Within ωB97M-V/C-PCM//B3LYP-D4, the aqueous cleavage of the Si-O bond of Si-OH at a corner of the cube Si8O12, whose other corners bear H (a cluster model of SiO2) by water (helped by H3PO4) (3 additional explicit water molecules, 1 M etchant, associative mechanism) (remark: this method missed its lab check; the change with temperature is unreliable) is found to have a lg(k/s⁻¹) per bond from Eyring theory at 80 °C and c(etchant) = 1 mol/L of -2.0 and a lg(k/s⁻¹) per bond from Eyring theory at 160 °C and c(etchant) = 1 mol/L of -1.4. the NiSi(010) surface step CH$_{3}$CHNCH$_{3}$(ad) → CH$_{3}$CNCH$_{3}$(ad) + H(ad) (Ni/Si-terminated, cell edges b < a < c) was studied in harmonic transition-state theory on RPBE//rev-vdW-DF2, where its lg(k$_{fwd}$/s⁻¹) at 200 °C equals 7.7, its lg(k$_{fwd}$/s⁻¹) at 300 °C equals 8.8, its lg(k$_{fwd}$/s⁻¹) at 400 °C equals 9.5, its log10 of the reverse rate coefficient in s⁻¹ per surface site at 300 °C, for unit coverages of the reacting species equals 6.4 and its log10 of the reactive uptake coefficient per gas-surface collision at T = 300 °C equals -1.2. Within HSE06, the Ca$_\text{Zr}$–H$_\text{i}$ center in monoclinic zirconium dioxide (charge 0, spin 1/2, about C1 symmetry, nucleus: Zr with 7 O at 2.05 to 2.32 Å, 2.14 Å from the atom with the most spin) (remark: this charge is never the stable one) is found to have a ⁹¹Zr quadrupole coupling constant C$_{Q}$ of 24.9 MHz, a nuclear quadrupole coupling asymmetry η of 0.82, a Voronoi atomic spin population ρ of -0.008 electrons, a l = 0 projected spin population in the atom's PAW sphere of -0.002 electrons, a N$_{p}$↑ − N$_{p}$↓ in the atom's PAW sphere of -0.001 electrons and a d-projected spin magnetization within the atom's PAW sphere of -0.007 electrons. Within rev-vdW-DF2, an ordered monolayer of the carboxylic acid C9H18O2 (R-COOH → RCOO* + ½ H2, R = octyl) on bare Rh(111) (5.36 molecules per nm², 1 per cell) (remark: this kind of calculation missed its lab check; such changes were mostly too negative) is found to have a work function change upon coating of -1.78 eV. The reaction N-H* + SiMe3Cl → N-SiMe3* + HCl (first ligand exchange) on β-Si$_{3}$N$_{4}$(0001) with 6.0 surface NH$_{2}$ and 6.0 surface NH species per square nanometre (1.50 nm² simulation cell) was studied in RPBE//r2SCAN+rVV10 (remark: r2SCAN+rVV10 missed its lab check on barriers), where its ΔE‡_rev, largest rise from a minimum to a saddle equals 0.74 eV. Within r2SCAN ΔSCF on r2SCAN+rVV10 geometries, a C atom (in C2H5; bonded to 2 H and C, and to 3 Ta of the surface) of reacted GaEt3 (split into C2H5Ga (on Ta), C2H5 (on Ta), C2H4 (on Ta) and H (on Ta)) on adsorbate-free Ta(110) (surface coverage 0.81 nm⁻²) (remark: not checked against measurements; other products may be lower) is found to have a core-level C 1s binding-energy shift (relative to C bonded to 2 H, C and Ga in gaseous GaEt3, after adding the adsorbate-free surface's work function) of 0.12 eV, an initial-state part of the C 1s shift (relative to C bonded to 2 H, C and Ga in gaseous GaEt3, after adding the adsorbate-free surface's work function) of 2.92 eV and a final-state (screening) part of the C 1s shift (relative to C bonded to 2 H, C and Ga in gaseous GaEt3, after adding the adsorbate-free surface's work function) of -2.80 eV. CH$_{3}$OH* → CH$_{3}$O* + H* on Si/Ti-terminated Ti$_{5}$Si$_{3}$(0001) was studied in harmonic transition-state theory on optB88-vdW//rev-vdW-DF2 (remark: the same calculation in rev-vdW-DF2 missed its lab check on barriers; the program warned about an electronic state; the saddle is mainly another motion than the bond's breaking), where its lg(k$_{fwd}$/s⁻¹) at 200 °C equals 11.4, its lg(k$_{fwd}$/s⁻¹) at 300 °C equals 11.6, its lg(k$_{fwd}$/s⁻¹) at 400 °C equals 11.7, its log10 of the reverse rate coefficient in s⁻¹ per surface site at 300 °C, for unit coverages of the reacting species equals -14.2 and its log10 of the reactive uptake coefficient per gas-surface collision at T = 300 °C equals 0.0. Within PBEsol on rescaled r2SCAN geometries, S$_\text{i}$ in tungsten (#223) (ground-state site, S–W coordination number 5, sulfur uptake from H$_{2}$S with H$_{2}$ evolution) (remark: not checked against measurements) is found to have a solution energy E$_{sol}$ excluding zero-point energy of 3.74 eV and an energy of solution corrected for zero-point vibrations using r2SCAN frequencies of 3.69 eV. An O atom (bonded to 1 In and 2 Ga at 1.87 to 2.13 Å) in amorphous In-Ga oxide (In:Ga = 1:2) (defect-free, quenched sample 5) was studied in HSE06 on r2SCAN geometries (remark: such values missed their lab check; a learned potential made the glass), where its ¹⁷O C_Q equals 5.42 MHz. Br$_\text{O}$ in ferroelectric lithium tantalate (#161) was studied in HSE06, where its Br–Li nearest-neighbour bond length for charge 0 equals 2.27 angstrom and its off-center distance of the Br dopant, charge state 0 equals 0.38 angstrom. Within HSE06, the Ge$_\text{Al}$–Ti$_\text{Al}$ center in wurtzite aluminum nitride (#186) (ground-state configuration in each charge state) (remark: not checked against measurements) is found to have a lowest principal value of the defect elastic dipole, q = -1, Fermi energy at the valence-band maximum (expansion positive) of 6.8 eV, a median eigenvalue of P$_{ij}$ for q = -1 and E$_{F}$ = E$_{v}$ (positive = lattice expansion) of 17.5 eV and a P$_{1}$ in the -1 charge state for E$_{F}$ = E$_{v}$ (elastic dipole principal values ordered P$_{1}$ ≥ P$_{2}$ ≥ P$_{3}$, positive for dilatation of the crystal) of 21.4 eV. N on Ge's site next to Sb on Ge's site in diamond-cubic Ge (Fd-3m) (at the measured lattice, charge 0, atom: Ge with 1 N at 1.94 Å and 3 Ge at 2.44 to 2.53 Å, 1.9 Å from the defect) was studied in r2SCAN ΔSCF (remark: such values missed their lab check; one k-point can split like atoms by about 0.3 eV), where its E$_{B}$(Ge 2p) − E$_{B}$(Ge 2p, perfect crystal) equals 0.44 eV, its initial-state contribution to the Ge 2p core-level shift relative to the perfect crystal equals 0.33 eV and its final-state contribution to the Ge 2p core-level shift relative to the perfect crystal equals 0.11 eV. Within DD-r2SCAN, Re$_\text{In}$ in zinc blende indium(III) phosphide (#216) (total magnetic moment 1 μB for q = +1 and 0 μB for q = 0) (remark: from an extrapolated curve; such barriers missed their lab check, and real ones can be far lower) is found to have a classical hole capture barrier at charge 0 from the configuration coordinate diagram of 0.74 eV. Within PBEsol ΔSCF on HSE06 geometries, an N atom (bonded to 1 Si at 1.89 Å and 3 Ga at 1.97 to 1.98 Å; bonded to the added Si; 1.6 Å into the GaN from the interface at the Ga face (0001) of GaN) at a Ga dangling bond (backed by three N) with Si in place of the Ga (charge 0; 0.7 Å into the GaN from the interface at the Ga face (0001) of GaN) in a stack of Al$_{2}$SiO$_{5}$-covered GaN(0001) (remark: atoms' shifts narrowly missed their lab check; one small model of the interface) is found to have a shift in the nitrogen 1s core-electron binding energy from its mean inside the pristine GaN of 0.12 eV, a N 1s ΔBE (initial-state part, ref. mean BE inside GaN without the defect) of 0.13 eV and a contribution of final-state effects to the nitrogen 1s XPS peak shift from the mean position inside the GaN without the defect of -0.01 eV. Within HSE06 on r2SCAN geometries, an O atom (neighbours Zn at 2.03 Å (which has 4 O), In at 2.14 Å (3 O), In at 2.17 Å (5 O), In at 2.21 Å (6 O); 3.26 Å from the defect) at an O vacancy with one H 2.7 Å away (charge 0; as H on metal; the missing O was bonded to 2 In and 2 Zn; the metals nearest to the vacant site are In at 2.0 Å, Zn at 2.0 Å, In at 2.2 Å, Zn at 2.7 Å and Ga at 3.6 Å) in amorphous mixed oxide of indium, gallium and zinc in the atomic proportions 5:1:6 (remark: a learned potential made the glass; this form is never the stable one in HSE06) is found to have a site-projected s spin magnetisation (PAW sphere) of 0.005 electrons and a n$_{p}$↑ − n$_{p}$↓ within the atomic PAW sphere of 0.043 electrons. Within RPBE, Ti_Co substitution at the Σ11 (113)[1$\bar{1}$0] STGB in CaF2-type CoSi$_{2}$ (solute coverage of 1.07 nm⁻²) (remark: not checked against measurements) is found to have a segregation energy from the same sort of site in bulk CoSi$_{2}$ (negative if bound) at the most stable site of -1.10 eV. Within HSE06 + one-dimensional multiphonon theory, N on O's site next to N on O's site in monoclinic HfO2 (P21/c) (on the O site with 3 Hf neighbours at a mean 2.08 Å and the O site with 3 Hf neighbours at a mean 2.08 Å, net spin 1 μB at charge +3 and 2 μB at charge +2, in a metastable form at charge +3) (remark: it has rearranged away from the named sites; the spin is unsure; the host also self-traps holes; the repulsion is overstated; such values missed their lab check badly, and real capture can be far faster) is found to have a hole trapping cross-section at 300 K, direct multiphonon mechanism, trap charge +2 before capture of 1.4e-20 cm², a hole trapping cross-section at 150 K, direct multiphonon mechanism, trap charge +2 before capture of 2.4e-22 cm², a hole trapping cross-section at 450 K, direct multiphonon mechanism, trap charge +2 before capture of 1.1e-19 cm², a hole capture coefficient C$_{p}$ at 300 K by direct multiphonon capture, initial charge state +2 of 9.4e-14 cm³/s and an apparent activation energy E$_{σ}$ for hole capture at charge +2, from the cross-section near 300 K of 0.14 eV. Within r2SCAN+rVV10, an adsorbed tantalum cluster of 5 atoms on clean RuAl(110) (unreacted on the surface) (remark: this method missed its lab check; the slab's magnetism may be an artefact) is found to have a relative energy of the upright or heaped isomer with respect to the flat-lying isomer of 0.78 eV. A Ga atom (neighbours O at 1.80, 1.83, 1.84 and 1.96 Å; nearest metal In at 3.06 Å; 2.61 Å from the defect) at an O vacancy (charge +2; the missing O was bonded to 2 In and 1 Ga; nearest metals In at 2.5 Å, Ga at 2.6 Å, In at 2.6 Å, In at 3.2 Å and In at 3.5 Å) in amorphous mixed oxide of indium, gallium and zinc in the atomic proportions 4:1:1 was studied in LAK ΔSCF on r2SCAN geometries (remark: not checked against measurements; a learned potential made the glass; without the cell's charged background, about 0.2 eV higher per unit of positive charge), where its Ga 2p chemical shift in binding energy, referenced to the average of all Ga sites in the defect-free film equals 0.35 eV. The Zn$_\text{Ga}$–Be$_\text{i}$ center in wurtzite gallium(III) nitride (#186) (charge +1, atom: N with 1 Be at 1.66 Å, 3 Ga at 1.99 to 2.04 Å and 1 Zn at 2.16 Å, 1.7 Å from the defect) was studied in r2SCAN ΔSCF (remark: such values missed their lab check), where its E$_{B}$(N 1s) − E$_{B}$(N 1s, perfect crystal) equals 0.69 eV, its initial-state contribution to the N 1s core-level shift relative to the perfect crystal equals 0.71 eV and its final-state contribution to the N 1s core-level shift relative to the perfect crystal equals -0.02 eV. An In atom (bonded to 5 O; 3.86 Å from the defect) at an O vacancy with one H 2.7 Å away (charge -1; as H on metal; the missing O was bonded to 4 Zn; the metals nearest to the vacant site are Zn at 1.6 Å, Zn at 1.7 Å, Zn at 1.7 Å, Zn at 2.8 Å and Zn at 3.1 Å) in a-InZnO (In:Zn = 1:5) was studied in LAK on r2SCAN geometries (remark: such values missed their lab check, which had only other elements; a learned potential made the glass; metals trap two of the electrons, and in HSE06 such forms are almost never as stable as charge +1), where its ¹¹⁵In C_Q equals 170 MHz. Within HISS, S$_\text{O}$ in wurtzite zinc(II) oxide (#186) (total magnetic moment 0 μB for q = +2 and 1 μB for q = +1) (remark: one charge is never the lowest (negative U); this method missed its lab check) is found to have a charge-state transition level (+2/+1) referenced to the VBM of 0.73 eV and a charge-state transition level (+2/+1) under the CBM of 2.73 eV. the reaction Ir(Me-amd)(CO)2* → Ir(Me-amd)(CO)* + CO* on Ir(111) precovered with 1.9 Me-amd per nm² (1.61 nm² cell, Me-amd: N,N'-dimethylacetamidinate) was studied in harmonic transition-state theory on r2SCAN+rVV10//rev-vdW-DF2 (remark: the same calculation in rev-vdW-DF2 missed its lab check on clean surfaces' barriers; may be too fast, as any rise to the separated fragments isn't counted), where its lg(k$_{fwd}$/s⁻¹) at 200 °C equals 11.6, its lg(k$_{fwd}$/s⁻¹) at 300 °C equals 11.8, its lg(k$_{fwd}$/s⁻¹) at 400 °C equals 11.9 and its log10 of the reactive sticking probability at 300 °C, assuming no blocking by the layer equals 0.0. Zn$_\text{Si}$ in nickel disilicide (#225) was studied in r2SCAN, where its net Bader charge of zinc equals 0.39 e, its magnetic moment on the Zn atom equals 0 Bohr magnetons, its Ω$_{rel}$ equals -1.7 Å³, its d$_{min}$(Zn-Ni) equals 2.43 angstrom and its d$_{min}$(Zn-Si) equals 2.66 angstrom.